Calculated properties

compound  case  theory  remark  BE(Ga 2p3/2) relative to E$_{vac}$ of the surface prior to adsorption (single-line experimental calibration) [eV]
bare In0.5Ga0.5As(110)  surface Ga atom (bonded to 3 As, and to O of the adsorbate; 0.6 Å below the adsorbate-free surface's top heavy atom) beside intact adsorbed acetylacetone (enol), coverage 0.69 per nm²  HSE06 ΔSCF on r²SCAN+rVV10 geometries  its lab check passed, but had no case like this; the alloy is an ordered stand-in; its calibration, in a metal, may not carry over  1122.00